DFT results

DFT (PBEsol) run on HfVO4 in Cmmm, 1 + 1 superlattice (remark: doubtful) finished: density of electronic states g(E) within roughly 0.4 eV on either side of the Fermi level = 0.446 states/eV per atom, spin polarisation of the electronic states near the Fermi level = 98.21 %
DFT (PBEsol) run on NbPbS2 in P63/mmc finished: formation energy from the elements = -0.99 eV per atom
RPBE run on AlBN2 in P3m1 finished: mean atomic volume = 8.4 A^3/atom
PBE+D3(BJ) run on MoSSe, sheet, two layers, parallel, Se over S finished: cell parameter a = 3.214 Å, average distance from each atom to its closest neighbor = 2.446 Å, thickness between the outermost atoms = 10.07 Å, vertical separation of the two layer centers = 6.824 Å
MACE-MPA-0 (machine-learned potential) run on LaPt2GeSi in P4/nmm finished: mean atomic volume = 19.2 A^3/atom
GFN1-xTB (tight binding) run on TiMoS4 in P-6m2 (remark: doubtful: it relaxed to a cell whose proportions differ from the given one's by over 8%) finished: elastic stiffness c44 = 3.42 GPa
DFT-LDA run on WS2, atomically thin sheet, bilayer, one layer rotated by 180°, S directly above W finished: ionization potential (IP) = 5.50 eV
PET-MAD-S 1.6 (machine-learned potential) run on ordered Hf0.5Zr0.5C in P-6m2 finished: formation energy from the elements = -0.88 eV per atom
PBEsol+D3(BJ) run on ordered InSe0.5S0.5, atomically thin sheet, bilayer, parallel stacking, S above a hollow site finished: bilayer binding energy = 0.468 J m-2
DFT-LDA run on WSeS in P-6m2, 4/4 superlattice finished: directionally averaged hole effective mass (harmonic mean) = 0.823 m0
r2SCAN meta-GGA run on Ti2TaNbCu2Ru2 in Pmmm, 1 + 1 superlattice finished: density of electronic states g(E) within roughly 0.4 eV on either side of the Fermi level = 0.663 states/eV per atom
rev-vdW-DF2 run on CoI2, sheet, two layers, turned 180°, I over I finished: calculated energy band gap = 0.00 eV
PET-OMat-S (machine-learned potential) run on AuCuPd in P2/m, 1 + 1 superlattice finished: mean atomic volume = 15.2 A^3/atom
MACE-MPA-0 (machine-learned potential) run on LaGdGe2Sn2 in Pmm2, 2/2 superlattice finished: mean atomic volume = 26.6 A^3/atom
rSCAN run on GeSi2 in I41/amd finished: G_VRH = 65.69 GPa, E_Hill = 158.3 GPa, elastic stiffness c11 = 186.0 GPa, elastic stiffness c12 = 26.81 GPa, elastic stiffness c13 = 56.06 GPa, elastic stiffness c33 = 154.8 GPa
MACE-MPA-0 (machine-learned potential) run on ordered ZrSn0.5Si0.5O4 in I-4m2 finished: mean atomic volume = 12.6 A^3/atom
PBE+D3(BJ) run on Sb2SSeTe, atomically thin sheet (remark: doubtful) finished: CBM depth below vacuum = 4.89 eV
WC run on Cu in Fm-3m finished: calculated energy band gap = 0.00 eV; vs measured: band gap = 0 eV (a metal, no gap)
MACE-MPA-0 (machine-learned potential) run on ordered LiTa0.5Nb0.5O3 in R3, 1/1 superlattice finished: mean atomic volume = 11.0 A^3/atom
HSE06@PBE run on GaS, sheet, two layers, turned 180°, S over S finished: calculated energy band gap = 3.01 eV
revPBE run on zinc blende AlP in F-43m finished: mean atomic volume = 21.2 A^3/atom
DFT (PBEsol) run on TaInSeS in Pmm2, 1 + 1 superlattice finished: formation energy from the elements = -0.79 eV per atom
DFT (PBE) run on Mg2TeSe in P4/nmm, 4 + 4 superlattice finished: mean atomic volume = 23.9 A^3/atom
DFT (PBE) run on Mg4ZnCdAs4 in P-4m2, 1 + 1 superlattice finished: calculated energy band gap = 0.00 eV